Calculated properties

| crystal | space group | case | theory | remark | result |
|---|---|---|---|---|---|
| UNi4In | F-43m | - | r²SCAN | - | magnetization 0.056 T; electron spin polarisation at ε_F -10 % |
| Sc5Rh4Si10 | P4/mbm | (110) surface, ending in half a plane of Sc over 2 Si | r²SCAN | - | out-of-plane displacement of outer scandium atoms (positive away from the slab centre) -0.24 Å |
| Y4RhZn2Al | R-3m | (0001) surface, ending in half a plane of Zn over Y | r²SCAN | - | average surface formation energy 1.33 J/m2; directionally averaged mean tensile surface stress f 1.8 N/m |
| Ga8BiAs7 | F-43m | neutral gallium vacancy, Wyckoff position 16e at (0.13, 0.13, 0.13), Ga-rich limit | r²SCAN | - | E_f 2.08 eV |
| CdGa4P4S | R3m | antisite gallium on the cadmium sublattice, defect formation energy minimized over growth conditions | r2SCAN with HSE06 band edges | further charges may be stable | charge-state +1 formation energy (E_F at the VB maximum) -0.92 eV; charge-state -1 formation energy (E_F at the VB maximum) 3.00 eV |
| InS (indium(II) sulfide) | Pnnm | neutral sulfur vacancy, S-rich | r²SCAN | - | formation energy before relaxation 3.10 eV; change in net magnetic moment 0.0 μB |
| C6H12N2O6P2Zn2 | P21/c | (001)-oriented surface, terminated by Zn over O | r2SCAN+rVV10 | - | specific surface energy 0.74 J/m2 |
| FeInO2Cl2 | Pmm2 | - | r2SCAN+U+rVV10 | - | volume 17.9 Å³/atom |
| Mg2Pd3Cu | P-3m1 | (0001)-oriented surface, terminated by a half-occupied layer of Pd over Mg | r²SCAN | - | out-of-plane displacement of outer palladium atoms (positive away from the slab centre) -0.36 Å |
| Mg2PdO4 | Cmmm | (201)-oriented surface, terminated by O over Mg2PdO2 | r²SCAN | - | position of filled surface states above the valence band edge 0.25 eV; surface LUMO depth below the bulk conduction band minimum 0.65 eV; mean tensile surface stress (τ_11 + τ_22)/2 1.5 N/m |
| chalcopyrite copper indium ditelluride | - | tellurium vacancy, defect formation energy minimized over growth conditions | r2SCAN+rVV10 with HSE06 band edges | - | charge-state +2 formation energy (E_F at the VB maximum) 2.26 eV; charge-state 0 formation energy (E_F at the VB maximum) 1.79 eV; charge-state -1 formation energy (E_F at the VB maximum) 2.60 eV; charge-state -2 formation energy (E_F at the VB maximum) 3.53 eV |
| Sr2Al2O5 | Ima2 | aluminum self-interstitial | HSE06 | - | charge-state transition level (+3/+1) referenced to the VBM 3.60 eV; charge-state transition level (+3/+1) under the CBM 0.97 eV |
| baddeleyite-type hafnium(IV) oxide | - | defect pair of a substitutional nitrogen impurity at the oxygen site and an oxygen vacancy | PBE0 | - | charge-state transition level (+4/+3) referenced to the VBM 1.61 eV; charge-state transition level (+3/+1) referenced to the VBM 1.66 eV; charge-state transition level (+1/0) referenced to the VBM 4.42 eV; charge-state transition level (0/-1) referenced to the VBM 4.80 eV; charge-state transition level (-1/-2) referenced to the VBM 5.99 eV |
| Na3As (trisodium arsenide) | P63/mmc | substitutional selenium impurity at the arsenic site | r2SCAN with HSE06 band edges | further charges may be stable | charge-state transition level (+1/0) referenced to the VBM 0.73 eV; charge-state transition level (+1/0) under the CBM 0.01 eV |
| In2GeS4 | Pnma | antisite indium on the germanium sublattice | r2SCAN with HSE06 band edges | - | charge-state transition level (+1/0) referenced to the VBM 0.61 eV; charge-state transition level (+1/0) under the CBM 0.68 eV; charge-state transition level (0/-1) referenced to the VBM 0.97 eV; charge-state transition level (0/-1) under the CBM 0.33 eV |
| GdScS3 | Pnma | (100)-oriented surface, terminated by 2 S over Gd | r²SCAN | - | out-of-plane displacement of outer sulfur atoms (positive away from the slab centre) -0.20 Å |
| Ca5Ga2As6 | Pbam | hydrogen interstitial | r2SCAN with HSE06 band edges | further charges may be stable | charge-state transition level (+1/-1) referenced to the VBM 0.23 eV; charge-state transition level (+1/-1) under the CBM 0.47 eV |
| Rb2VO(P2O7) | P212121 | (110)-oriented surface, terminated by O over RbO | r2SCAN+U | - | specific surface energy 0.45 J/m2 |
| Ru2Ge3 | Pbcn | Ga on Ge's site, site 8d at 0.17 0.07 0.59 | HSE06 | - | charge-state transition level (0/-1) referenced to the VBM 0.00 eV; charge-state transition level (0/-1) under the CBM 0.87 eV |
| CuGaOS | P21/c | self-trapped electron | r²SCAN | no self-trapped carrier was found | polaron stabilization energy 0.00 eV |
| GdY15O24 | C2 | (001)-oriented surface, terminated by YO3 over GdY, from the bulk band edges | r²SCAN | - | IP 4.99 eV |
| BaHfSi3O9 | P-6c2 | O vacancy, site 6k at 0.42 0.28 0.25 | DD-RSH-CAM | - | charge-state transition level (+2/0) referenced to the VBM 4.50 eV; charge-state transition level (+2/0) under the CBM 4.33 eV; charge-state transition level (0/-1) referenced to the VBM 7.91 eV; charge-state transition level (0/-1) under the CBM 0.92 eV; charge-state transition level (-1/-2) referenced to the VBM 8.61 eV; charge-state transition level (-1/-2) under the CBM 0.22 eV |
| Al2TeSe2 | I41md | substitutional chromium impurity at the aluminum site | HSE06 | further charges may be stable | charge-state transition level (0/-1) referenced to the VBM 1.08 eV; charge-state transition level (0/-1) under the CBM 2.20 eV; charge-state transition level (-1/-2) referenced to the VBM 2.74 eV; charge-state transition level (-1/-2) under the CBM 0.55 eV |
| fibrous red elemental phosphorus | P-1 | carbon on a lattice site, 2i site, fractional coordinates 0.04, 0.1, 0.35, growth regime where this defect forms most readily | r2SCAN+rVV10 with HSE06 band edges | - | charge-state +1 formation energy (E_F at the VB maximum) 2.27 eV; charge-state 0 formation energy (E_F at the VB maximum) 1.83 eV; charge-state -1 formation energy (E_F at the VB maximum) 2.88 eV |
| cubic yttrium sesquioxide | - | defect pair of a substitutional germanium impurity at the yttrium site and a substitutional silicon impurity at the yttrium site | r²SCAN | - | association energy (energy cost of separating the pair) for Ge_{Y}⁺¹ + Si_{Y}⁺² ⇌ (Ge_{Y}–Si_{Y})⁺³ 0.42 eV; association energy (energy cost of separating the pair) for Ge_{Y}⁺¹ + Si_{Y}⁺¹ ⇌ (Ge_{Y}–Si_{Y})⁺² 0.54 eV; association energy (energy cost of separating the pair) for Ge_{Y}⁻¹ + Si_{Y}⁺¹ ⇌ (Ge_{Y}–Si_{Y})⁰ 1.25 eV; association energy (energy cost of separating the pair) for Ge_{Y}⁻¹ + Si_{Y}⁻¹ ⇌ (Ge_{Y}–Si_{Y})⁻² 0.75 eV |
| Cu2Al2Te3Se | C2 | - | r2SCAN+rVV10 with HSE06 band edges | - | p-type limit of E_F − E_V -0.21 eV; n-type doping limit below the CBM 1.20 eV |
| LaNiBi | F-43m | (100) surface, ending in half a plane of Ni over LaBi | r²SCAN | - | out-of-plane displacement of outer nickel atoms (positive away from the slab centre) -0.85 Å |
| GdxCa1−xTiO3 (x = 0.875) | Pnma | random alloy | r2SCAN+U | - | site-averaged size of the atomic-sphere spin moment on gadolinium 6.83 μB; site-averaged size of the atomic-sphere spin moment on titanium 0.58 μB |
| InP (indium monophosphide) | - | copper interstitial | DD-RSH-CAM | - | charge-state transition level (+1/0) under the CBM 0.00 eV |
| La3Co2Zn2 | C2/m | (20-1) surface, ending in half a plane of La over LaZn | r²SCAN | - | mean tensile surface stress (τ_11 + τ_22)/2 0.7 N/m |
| Fe(SO4)2 | C2/m | (001)-oriented surface, terminated by O over S | r2SCAN+rVV10 | The electron affinity lies outside the usual range, so it may be wrong | E_cleav 18.9 meV/Å^2; mean tensile surface stress (τ_11 + τ_22)/2 0.5 N/m |
| InGaZnO4 (indium gallium zinc oxide) | P2/m | defect pair of a substitutional fluorine impurity at the oxygen site and a substitutional tin impurity at the gallium site, ordered alloy structure | HSE06 | - | charge-state transition level (+2/0) referenced to the VBM 2.73 eV; charge-state transition level (+2/0) under the CBM 0.26 eV |